Computed values

Formula	Symmetry	System	Functional	Remark	Result
C in place of one Ru atom 4.2 Å below the Ru/Si-terminated CsCl-type RuSi(110) surface	-	C relaxes off the site	rev-vdW-DF2	-	h_C above the clean-surface top atomic plane -3.15 Å; distance of C from the ideal lattice position 2.09 Å; nearest C–Si separation 1.80 Å; nearest C–Ru separation 2.09 Å; Bader effective charge of C -1.77 e; maximum relaxation distance of any host atom 0.38 Å
aqueous-phase Si–Cl cleavage through HF attack on a Si(SiH₃)₃–Cl cluster representing silicon after halogen etching	-	3 further explicit waters, etchant at 1 mol/L, associative path	B3LYP-D4/C-PCM	this method missed its lab check; rough, as its top isn't a saddle; a lower path may exist	Gibbs free energy at 25 °C of the upper point relative to the lower point (points taken from the ωB97M-V barrier) 68.3 kJ/mol
Pt₃Ge	I4/mcm	r2SCAN structure	DFT (r2SCAN)	the lattice has imaginary phonons at 295 K in one or more functionals	resistivity–mean free path product for transport along a, constant-λ approximation 56.1 ×10⁻¹⁶ Ω m²; (ρ₀λ)_c, constant mean free path 61.0 ×10⁻¹⁶ Ω m²; resistivity × mean free path (constant MFP, based on direction-averaged conductivity) 57.6 ×10⁻¹⁶ Ω m²
the gas-phase dissociative electron attachment e⁻ + SiMeF → SiF + CH3⁻	-	-	B2GP-PLYP-D3(BJ)//ωB97X-D3(BJ)	not checked against measurements	thermodynamic energy threshold E_thr at 0 K 3.17 eV
OsAl	Pm3̄m	0.2 at.% excess Al	RPBE + transition-state theory with r2SCAN vibrations	the same calculation in r2SCAN missed its lab check on diffusion in compounds; uses lower magnetic states in which it wasn't relaxed; a lower path may exist	local Arrhenius slope −k_B ∂ln D/∂(1/T) at 300 °C for net-transport, non-tracer D of whole formula units 3.55 eV; log10 of the mass-transport (not tracer) diffusion coefficient of whole formula units in cm²/s at 100 °C -51.9; log10 of the mass-transport (not tracer) diffusion coefficient of whole formula units in cm²/s at 300 °C -35.2; log10 of the mass-transport (not tracer) diffusion coefficient of whole formula units in cm²/s at 400 °C -30.5
pair of neutral B and Xe atoms in vacuum	-	lowest electronic state found, spin-unrestricted	scalar-relativistic Hartree-Fock	unlike r2SCAN's	number of excess majority-spin electrons at a distance of 0.2 Å 3; number of excess majority-spin electrons at a distance of 0.3 Å 3; number of excess majority-spin electrons at a distance of 0.5 Å 1; number of excess majority-spin electrons at a distance of 1.8 Å 3
polar orthorhombic (Pca21) HfO2 with Gd on 6.25% of the cation sites and compensating vacancies on 1.56% of the O sites	-	(001) film at 0% biaxial strain, one quasi-random Hf30Gd2O63 cell	r2SCAN+rVV10	-	cell volume normalised by the number of cation sites 33.56 Å3; mean polar displacement of the anions from their fluorite sites 0.274 Å; half the trace of the in-plane stress tensor (tensile positive) 0.0 GPa
surface reaction Al(N(CH₃)₂)3Cl(ads) → Al(N(CH₃)₂)3(ads) + Cl(ads) on CoAl(110) with mixed Al/Co termination	-	-	optB88-vdW//rev-vdW-DF2	this method puts whole depositions too far uphill	ΔE of reaction with adsorbates at infinite separation -0.56 eV
α-cristobalite SiO2(101) with 4.9 single silanols per nm²	-	etch step (*O)3GeF + HF(g) + H2O(g) → (*O)2GeF2 + *OH + H2O(g) (HF breaking the Ge-O back bond, with H2O as the proton's relay; Ge in place of the reacting Si atom), 1.63 nm² cell	HSE06-D3(BJ)//r2SCAN+rVV10	-	computed thin-slab bandgap (before the etch step, surface states included) 7.52 eV; E_HOMO (slab, before reaction, vs. vacuum) -9.23 eV; lowest unoccupied level of the slab relative to the vacuum level before reaction -1.71 eV
Mo(110) (clean) vs. a-SiO₂ (4.1 OH nm⁻²)	-	initial uptake of Mo(CO)6 after the inhibitor methanesulfonic acid (100 Pa; a layer with a one-molecule gap in each cell wherever it stays), precursor at 10 Pa	transition-state theory on optB88-vdW//r2SCAN+rVV10 (no better than guessing on published processes)	r2SCAN+rVV10 missed its lab check on sticking probabilities; first steps on ideal surfaces, not a film's selectivity; one patch of a glass that a learned potential made; the limits are for a further step that takes 1 s or no time; the slab has a lower form; this approach missed its lab check on selectivity; uptake on Mo(110) may be too low	lower limit of log10 of the uptake-rate ratio Mo(110)/SiO₂ at 150 °C -4.0; lower limit of log10 of the uptake-rate ratio Mo(110)/SiO₂ at 250 °C -4.1; upper limit of log10 of the uptake rate on Mo(110) over that on SiO₂ at 150 °C -2.7; upper limit of log10 of the uptake rate on Mo(110) over that on SiO₂ at 250 °C -3.1
PdSi	Pnma	native palladium interstitial	DFT (r2SCAN)	this method missed its lab check on diffusion in compounds	migration barrier along the a axis 1.54 eV; sum of defect formation energy and migration barrier along a, stoichiometric crystal at 300 °C 3.63 eV; activation energy for migration along [010] 1.35 eV; Q_b (formation plus migration), stoichiometric composition at 300 °C 3.45 eV; c-axis migration barrier 1.54 eV; activation enthalpy for diffusion parallel to c, ΔH_f + ΔH_m, at stoichiometry and 300 °C 3.63 eV
non-crystalline Ga₂O₃	-	O atom (bonded to 3 Ga at 1.82 to 2.00 Å), defect-free, quenched sample 4	r2SCAN with semicore states	such values missed their lab check; a learned potential made the glass	¹⁷O NMR quadrupolar coupling parameter C_Q 3.88 MHz